| Compound | Case | Functional | Remark | Result |
|---|---|---|---|---|
| a Si dangling bond (backed by two C and one N) near the interface of nitrided SiO2 on 4H-SiC(11-20) | 0.6 Å into the 4H-SiC from interface 1, total charge +1, reaction: Si-H + H in a bond of the channel → bare Si + H2 | r²SCAN + harmonic transition-state theory | one path at one site in one model; the bonds that change differ from those named; only H's modes are counted; no tunnelling; the same calculation in HSE06 missed its lab check | forward H/D kinetic isotope effect at 125 °C 2.8; forward H/D kinetic isotope effect at 400 °C 2.0; reverse-rate isotope ratio, H over D, at T = 125 °C 1.8; reverse-rate isotope ratio, H over D, at T = 400 °C 1.9 |
| O vacancy near the SiO$_2$/Si$_{0.75}$Ge$_{0.25}$(001) interface, Si$_{0.75}$Ge$_{0.25}$ coherently strained to Si | 0.9 Å into the Si0.75Ge0.25 from interface 1, total charge 0, reaction: Si-Si + HF → Si-F + H-Si | r²SCAN + harmonic transition-state theory | one path at one site in one model; the reactants have a lower arrangement; only H's modes are counted, with one too many at the saddle; no tunnelling; not checked against measurements | forward H/D kinetic isotope effect at 125 °C 2.0; forward H/D kinetic isotope effect at 400 °C 1.5 |
| near-interface Si dangling bond with three Si back-bonds at Al$_2$O$_3$/Si(001) | 0.9 Å into the Si from interface 1, the upper (001) face of Si against Al2O3, total charge 0, reaction: Si-H → H in one of that atom's back bonds | r²SCAN + harmonic transition-state theory | one path at one site in one model; only H's modes are counted; no tunnelling; the same calculation in HSE06 missed its lab check | forward H/D kinetic isotope effect at 125 °C 1.6; forward H/D kinetic isotope effect at 400 °C 1.5; reverse-rate isotope ratio, H over D, at T = 125 °C 1.6; reverse-rate isotope ratio, H over D, at T = 400 °C 1.4 |
| near-interface regular oxygen atom, a-Al$_2$O$_3$ on a-InGa$_3$Zn$_2$O$_8$ | 1.2 Å into the amorphous Al2O3 from interface 2, total charge +1, reaction: O-H → H on another O, sought towards the channel's middle | r²SCAN + harmonic transition-state theory | one path at one site in one model; only H's modes are counted; no tunnelling; not checked against measurements | forward H/D kinetic isotope effect at 125 °C 3.4; forward H/D kinetic isotope effect at 400 °C 2.3 |
| oxygen vacancy close to the interface between amorphous Al$_2$O$_3$ and (-201) β-Ga$_2$O$_3$ | 6.0 Å into the β-Ga2O3 from interface 1, total charge +1, reaction: H in the O vacancy → the vacancy + H on a nearby anion | r²SCAN + harmonic transition-state theory | one path at one site in one model; only H's modes are counted; no tunnelling; not checked against measurements | forward H/D kinetic isotope effect at 125 °C 1.7; forward H/D kinetic isotope effect at 400 °C 1.5; reverse-rate isotope ratio, H over D, at T = 125 °C 4.6; reverse-rate isotope ratio, H over D, at T = 400 °C 2.6 |
| O vacancy near the interface of SiO$_2$ on polar GaN surfaces | 0.7 Å into the amorphous SiO2 from interface 1, the Ga face, (0001), of GaN against SiO2, total charge +1, reaction: H in the O vacancy → the vacancy + H on a nearby anion | r²SCAN + harmonic transition-state theory | one path at one site in one model; only H's modes are counted; no tunnelling; not checked against measurements | forward H/D kinetic isotope effect at 125 °C 1.8; forward H/D kinetic isotope effect at 400 °C 1.5; reverse-rate isotope ratio, H over D, at T = 125 °C 3.2; reverse-rate isotope ratio, H over D, at T = 400 °C 2.1 |
| Ge-centred dangling bond with Si₂Ge back-bonds near the SiO$_2$/Si$_{0.5}$Ge$_{0.5}$(001) interface with Si$_{0.5}$Ge$_{0.5}$ at its own relaxed lattice constant | 0.5 Å into the Si0.5Ge0.5 from interface 2, total charge 0, reaction: Ge• + H2 → Ge-H + H | r²SCAN + harmonic transition-state theory | one path at one site in one model; the released atom ends up bonded, not free; more than one step, with one saddle converged; only H's modes are counted; no tunnelling; the same calculation in HSE06 missed its lab check | forward H/D kinetic isotope effect at 125 °C 3.9; forward H/D kinetic isotope effect at 400 °C 2.6 |
| regular Al–O bond near the interface between amorphous InGaZnO$_4$ and amorphous Al$_2$O$_3$ on top of it | 0.8 Å into the amorphous Al2O3 from interface 2, total charge 0, reaction: Al-O + H2 → Al-H + H-O | r²SCAN + harmonic transition-state theory | one path at one site in one model; a doubtful saddle; no saddle lies above both ends; only H's modes are counted; no tunnelling; not checked against measurements | forward H/D kinetic isotope effect at 125 °C 1.3; forward H/D kinetic isotope effect at 400 °C 1.3 |
| near-interface Si dangling bond (back bonds: 2 N, 1 O) in Si$_4$O$_5$N$_2$ on Si(001) | 4.1 Å into the amorphous Si4O5N2 from interface 1, total charge 0, reaction: Si-F + H2O → Si-OH + HF | r²SCAN + harmonic transition-state theory | one path at one site in one model; an end point may not be fully relaxed; only H's modes are counted; no tunnelling; not checked against measurements | forward H/D kinetic isotope effect at 125 °C 3.9; forward H/D kinetic isotope effect at 400 °C 2.5 |
| an O vacancy near the interface of amorphous SiO2 on amorphous InGaZnO4 | 1.3 Å into the amorphous InGaZnO4 from interface 1, total charge 0, reaction: the O vacancy + H2 → 2 H on its cations | r²SCAN + harmonic transition-state theory | one path at one site in one model; only H's modes are counted, with one too many at the saddle; no tunnelling; not checked against measurements | forward H/D kinetic isotope effect at 125 °C 2.0; forward H/D kinetic isotope effect at 400 °C 1.6; reverse-rate isotope ratio, H over D, at T = 125 °C 1.2; reverse-rate isotope ratio, H over D, at T = 400 °C 1.1 |
| regular Ga–O bond near the interface between amorphous InGaZn$_4$O$_7$ and amorphous HfO$_2$ on top of it | 2.1 Å into the amorphous InGaZn4O7 from interface 1, total charge 0, reaction: Ga-O + H2 → Ga-H + H-O | r²SCAN + harmonic transition-state theory | one path at one site in one model; only H's modes are counted; no tunnelling; not checked against measurements | forward H/D kinetic isotope effect at 125 °C 2.3; forward H/D kinetic isotope effect at 400 °C 2.0 |
| As(Ga)3 dangling-bond defect near the GaAs(110)/HfO$_2$ interface | 1.2 Å into the GaAs from interface 2, the lower (110) face of GaAs against HfO2, total charge +1, reaction: among the atoms of As-H + H on an anion, a step that breaks As-H and O-H and forms As-H and As-H | r²SCAN + harmonic transition-state theory | one path at one site in one model; a more direct path may be much lower; only H's modes are counted; no tunnelling; not checked against measurements | forward H/D kinetic isotope effect at 125 °C 3.1; forward H/D kinetic isotope effect at 400 °C 2.0 |
| a-Al$_2$O$_3$/a-InGaZn$_4$O$_7$ interface with a nearby oxygen vacancy | 6.7 Å into the amorphous InGaZn4O7 from interface 2, total charge +1, reaction: H in the O vacancy → the vacancy + H on a nearby anion | r²SCAN + harmonic transition-state theory | one path at one site in one model; only H's modes are counted; no tunnelling; not checked against measurements | forward H/D kinetic isotope effect at 125 °C 1.8; forward H/D kinetic isotope effect at 400 °C 1.6 |
| unsaturated bond on a C atom bonded to three Si atoms, close to the interface of Al$_2$O$_3$ on 4H-SiC(0001) | 1.0 Å into the 4H-SiC from interface 2, the C face, (000-1), of 4H-SiC against Al2O3, total charge +1, reaction: among the atoms of C-H + H in a bond of the channel, a step that breaks C-Si, C-H and Si-H and forms C-H, C-Si and O-Al | r²SCAN + harmonic transition-state theory | one path at one site in one model; a more direct path may be much lower; only H's modes are counted; no tunnelling; the same calculation in HSE06 missed its lab check | forward H/D kinetic isotope effect at 125 °C 2.9; forward H/D kinetic isotope effect at 400 °C 2.0; reverse-rate isotope ratio, H over D, at T = 125 °C 2.8; reverse-rate isotope ratio, H over D, at T = 400 °C 2.0 |
| regular Si–Si linkage near the (001) Si/SiO$_2$ interface (model #3) | 1.6 Å into the Si from interface 1, total charge 0, reaction: Si-Si + HF → Si-F + H-Si | r²SCAN + harmonic transition-state theory | one path at one site in one model; an end point may not be fully relaxed; only H's modes are counted; no tunnelling; not checked against measurements | forward H/D kinetic isotope effect at 125 °C 4.5; forward H/D kinetic isotope effect at 400 °C 2.7; reverse-rate isotope ratio, H over D, at T = 125 °C 2.4; reverse-rate isotope ratio, H over D, at T = 400 °C 1.8 |
| a-HfO$_2$/a-Al$_2$O$_3$ interface with a nearby oxygen vacancy | 1.9 Å into the amorphous Al2O3 from interface 1, total charge +1, reaction: H in the O vacancy → the vacancy + H on a nearby anion | r²SCAN + harmonic transition-state theory | one path at one site in one model; only H's modes are counted; no tunnelling; not checked against measurements | forward H/D kinetic isotope effect at 125 °C 2.0; forward H/D kinetic isotope effect at 400 °C 1.7; reverse-rate isotope ratio, H over D, at T = 125 °C 4.1; reverse-rate isotope ratio, H over D, at T = 400 °C 2.5 |